Simulation summary

compound  case  theory  remark  segregation energy from the same sort of site in bulk Al3Sc (negative if bound) (most stable site) [eV]
Σ5 (210) symmetric tilt grain boundary about the [001] axis in L12 Al3Sc, with Co substituting for Al  0.89 solute atoms per nm²  r²SCAN  not checked against measurements  -0.93